DFT results

Compound; System; Method; Remark; Result
free-standing wurtzite (P6_3mc) AlN(11-20) slab with 16 cation layers; bare; r2SCAN+rVV10; not checked against measurements; "longitudinal surface stress along the 4.97 Å edge of the surface cell (negative if compressive) -0.77 N/m; surface stress component perpendicular to the 4.97 Å axis (positive in tension) -0.76 N/m; absolute off-diagonal component of the surface stress tensor, with one axis along the 4.97 Å cell edge 0.00 N/m"
gaseous VBr3⁺; doublet, cation of: vanadium tribromide; ωB97X-D3(BJ); -; "net atomic charge of vanadium in the Hirshfeld scheme 0.49 e; charge on each bromine atom by Hirshfeld partitioning 0.17 e; integrated spin density on the V atom (Hirshfeld partitioning) 1.18; Hirshfeld spin population ρ_spin of each Br -0.06"
amorphous In-Ga mixed oxide with a molar In-to-Ga ratio of 3:1; "O atom (neighbours Ga at 1.83 Å (which has 4 O), Ga at 1.87 Å (4 O), In at 2.27 Å (6 O); 2.13 Å from the defect) at an O vacancy (charge +2; the missing O was bonded to 1 In and 2 Ga; nearest metals Ga at 2.0 Å, Ga at 2.1 Å, In at 2.2 Å, Ga at 3.2 Å and In at 3.2 Å), 1 eV broadening, energy scale calibrated to ZnO's measured peak"; r2SCAN with a full core hole; "such values missed their lab check; a learned potential made the glass"; "oxygen K-edge photoabsorption onset (defined by σ reaching 0.25 Mb) 532.07 eV; center of mass of the O K-edge XAS spectrum between 528 and 548 eV 538.49 eV; E_peak (O K-edge XAS, peak 1 of 2) 534.7 eV; E_peak (O K-edge XAS, 2nd of 2 peaks) 539.8 eV"
gas-phase reaction BH2N(CH3)2 → BN(CH3)2 + H2; -; transition-state theory on ωB97M(2)//PBE0-D3(BJ) with Lindemann falloff; the same calculation in ωB97M-V missed its lab check on main-group rates; log10 of the rate constant in s⁻¹ at 300 °C in 100 Pa of N2 -21.8
surface decomposition of RuCl2(CO)* to RuCl(CO)* + Cl* on the Al termination of RuAl(100); -; harmonic transition-state theory on r2SCAN+rVV10//rev-vdW-DF2; the same calculation in rev-vdW-DF2 missed its lab check on barriers; "log10 of the rate constant of the forward reaction in s⁻¹ at 200 °C 10.5; log10 of the rate constant of the forward reaction in s⁻¹ at 300 °C 10.9; log10 of the rate constant of the forward reaction in s⁻¹ at 400 °C 11.2; 300 °C reverse rate constant per site at unit coverages, log10(k/s⁻¹) 9.0"
Hf-doped ZnO (P63mc, 2.78% of Zn sites substituted, 1.2×10²¹ cm⁻³); periodic array of neutral dopants, at the undoped r2SCAN lattice, no spin-orbit coupling; TASK on r2SCAN geometries; not checked against measurements; penetration of the Fermi level into the conduction band 1.602 eV
NH2NH on F-precovered Ir(111) (11.6 F/nm²); 1.03 nm² cell; r2SCAN+rVV10//rev-vdW-DF2; the same calculation in rev-vdW-DF2 missed its lab check on clean surfaces; "E_f (vs. NH3(g), H2(g)) -1.41 eV; E_ads − E_ads(clean surface), positive if weaker -1.68 eV"
gas-phase reaction [InHCl2]2 → 2 InHCl2; -; a collision-limit estimate on PBE0-D3(BJ); not checked against measurements; "log10 of an upper bound on the high-pressure rate constant in s⁻¹ at 200 °C 4.7; log10 of an upper bound on the high-pressure rate constant in s⁻¹ at 300 °C 7.1; log10 of an upper bound on the high-pressure rate constant in s⁻¹ at 400 °C 8.8"
Hf0.5Zr0.5O2 (polar orthorhombic Pca2₁) doped with Ca on 3.12% of the cation sublattice and charge-balanced by vacancies on 1.56% of O sites; (111) film at +2% biaxial strain, one quasi-random Zr16Hf15CaO63 cell, uniform polarization reversal through the tetragonal structure; HSE06 on r2SCAN+rVV10 geometries; "not checked against measurements; the tetragonal structure is no minimum here, so the path may pass by others"; polarization switching barrier 32.5 meV per formula unit
HfBr4 on the bare Ta-terminated θ-TaN(0001) surface; coverage 1.12 per nm², intact; r2SCAN+rVV10; "partly dissociated, with a bond stretched by over 18%; the surface is metastable, as it has a lower form; at best metastable, as a reacted form is lower in r2SCAN+rVV10"; "E_def,surf 0.32 eV; adsorbate strain energy (distortion/interaction analysis) 4.95 eV; interaction term of the adsorption energy, with adsorbate and surface in their deformed geometries -9.70 eV; dispersion component of the adsorption energy from the nonlocal correlation functional -0.99 eV; ZPE change on adsorption 0.02 eV; harmonic wavenumber of the highest-frequency adsorbate mode 219 cm⁻¹"
N-covered NiAl(110) surface with Al/Ni termination (atomic N adlayer); 0.94 nm² cell; RPBE//rev-vdW-DF2; not checked against measurements; ΔEf per adsorbate at 1.1 nm^-2 vs. N2(g), mean 0.13 eV
an isolated pair of neutral Cu and In atoms; lowest electronic state found, relative to the separate atoms; scalar-relativistic PBE0; not checked against measurements; "potential energy of interaction with the atoms 0.7 Å apart 649.4 eV; potential energy of interaction with the atoms 0.8 Å apart 397.4 eV; potential energy of interaction with the atoms 0.9 Å apart 250.8 eV; potential energy of interaction with the atoms 1 Å apart 159.7 eV; potential energy of interaction with the atoms 1.1 Å apart 100.9 eV; potential energy of interaction with the atoms 1.2 Å apart 63.50 eV"